1. a-InGaZnO (In:Ga:Zn = 1:2:1), Ga atom (bonded to 4 O; 3.31 Å from the defect) at interstitial H (charge -1; as H on metal; nearest metals Ga at 1.5 Å, Ga at 2.7 Å, In at 2.8 Å, Ga at 3.0 Å and Ga at 3.0 Å): r²SCAN (remark: not checked against measurements; a learned potential made the glass; usually not the lowest form at this charge; includes a lasting rearrangement of the glass; without the cell's charged background, about 0.2 eV higher per unit of positive charge; with the core hole its sign may differ) Ga 1s binding energy shift without final-state effects, relative to the Ga average in the defect-free film 0.15 eV, initial-state Ga 1s core-level binding energy shift relative to the same atom in the defect-free structure -0.01 eV
2. aqueous cleavage of the Si-N bond of Si(OH)2-NH in the ring Si(OH)2NH(SiH2NH) (a cluster model of silicon nitride) by HF with H3O⁺, extra explicit H2O: 3, etchant: 1 mol/L, preassociated, mechanism: associative: r2SCAN-D4/SMD//B3LYP-D4 (remark: this method missed its lab check; the change with temperature is unreliable; ωB97M-V's Si-N barriers are far below those from measured etch rates) log10 of the reaction rate per bond in 1/s from the Eyring equation at 80 °C with the preassociated etchant complex at 1 M 11.4
3. GaMe2Cl adsorbed on α-cristobalite SiO2(101) with 4.9 single silanols per nm², coverage 0.61 per nm², intact: r2SCAN+rVV10 in VASP (remark: this method missed its lab check; counts from the monomer, though the vapour can be largely dimers) binding energy to the surface (negative if bound) -1.14 eV
4. the gas-phase dissociative ionization e⁻ + NEt3 → CH3CH2N(CH2)CH2CH3 + CH3⁺ + 2 e⁻, parent molecule: triethylamine: PBE0-D3(BJ)//ωB97X-D3(BJ) minimum energy thermochemically required for the reaction at 0 K 13.24 eV
5. beta-Ga2O3 in C2/m, P on O's site, charge 0, spin 1/2, on the O site with 3 Ga at a mean 1.91 Å, about Cs symmetry, nucleus: Ga with 3 O at 1.83 to 1.84 Å and 1 P at 2.20 Å, 2.2 Å from the atom with the most spin: DD-PBE0 on HSE06 geometries (remark: this charge is never the stable one) e²qQ/h for ⁶⁹Ga 6.83 MHz, net unpaired spin inside the atomic Voronoi polyhedron 0.011 electrons
6. gas-phase ion-pair formation e⁻ + RuMeCl → RuMe⁺ + Cl⁻ + e⁻: PBE0-D3(BJ)//ωB97X-D3(BJ) (remark: not checked against measurements; a ground state's spin is unsure) minimum energy thermochemically required for the reaction at 0 K 7.64 eV
7. reaction Si2H6* + Cl* → SiH3SiH2* + HCl* on Si-terminated Mo5Si3(110): harmonic transition-state theory on optB88-vdW//rev-vdW-DF2 (remark: the same calculation in rev-vdW-DF2 missed its lab check on barriers; only an estimate, as no saddle converged; a reactant or product has no intact minimum) log10(k_rev/s⁻¹) at 300 °C, per site at unit coverages 6.5
8. clean 2×1-reconstructed Si(001) surface, band of the wag of NH2 bonded to Si (one mode per cell) at the reacting site after the step NH3(g) → NH2* + H* (at the two atoms of one dimer (bare Si and bare Si)), cell area 2.4 nm²: r2SCAN+rVV10 (remark: the product may have lower forms) band position (harmonic approximation) 366 1/cm
9. titanium disilicide (TiSi2) in Fddd, #70, freestanding 0.64 nm (001) film, 3-atomic-layer slab, current in the [100] direction at 300 K, axes chosen so that a < b < c: RPBE on rescaled r2SCAN geometries (remark: not checked against measurements) width-normalized ballistic conductance 5.17 G₀/nm, conductance per unit cross-section in the ballistic limit 0.621 ×10¹⁵ S/m², ballistic conductance per unit area normalised by its bulk value 0.939, bulk-normalized conductivity (CRTA, same τ as bulk) 0.490
10. free pair of neutral yttrium and antimony atoms, lowest state found, classical two-body scattering using the repulsive portion of V(R), COM collision energy: scalar-relativistic r2SCAN (remark: not checked against measurements) diffusion cross section at 100 eV 5.54 Å², diffusion cross section at 300 eV 3.40 Å², diffusion cross section at 1000 eV 1.87 Å², diffusion cross section at 3000 eV 0.992 Å²
11. amorphous In-Ga-Zn oxide (In:Ga:Zn = 4:2:3), Zn atom (bonded to 3 O; 2.62 Å from the defect) at interstitial H (charge -1; as a hydroxyl; nearest metals Zn at 2.6 Å, In at 2.6 Å, In at 2.7 Å, Ga at 2.8 Å and Ga at 3.1 Å): r²SCAN (remark: such values missed their lab check; a learned potential made the glass; it may ionize in a larger cell; metals trap two of the electrons, and in HSE06 such forms are almost never as stable as charge +1) ⁶⁷Zn quadrupole coupling constant (C_Q) 23.2 MHz, EFG asymmetry parameter η 0.59
12. (-111)-oriented monoclinic HfO2 after surface hydroxylation (2.3 × 10¹⁴ terminal and 2.3 × 10¹⁴ bridging OH groups/cm²), F atom (bonded to W; F-W 1.84 Å; one of 2 alike) of intact adsorbed WF6, adsorbed at a surface density of 0.76 × 10¹⁴ per cm²: PBEsol ΔSCF on r2SCAN+rVV10 geometries (remark: not checked against measurements) ΔEB(F 1s) relative to W-bonded F in WF6 gas -3.02 eV